DFT results

crystal  case  theory  remark  ¹⁷O QCC (C_Q) [MHz]
a-InGaZnO₄ (low density, 5.24 g/cc)  O atom (bonded to 1 Ga and 2 Zn; 3.43 Å from the defect) at an O vacancy (charge 0; the missing O was bonded to 1 In and 3 Zn; nearest metals Zn at 1.8 Å, In at 1.9 Å, Zn at 2.3 Å and Zn at 2.7 Å)  LAK on r2SCAN geometries  such values missed their lab check; a learned potential made the glass  4.60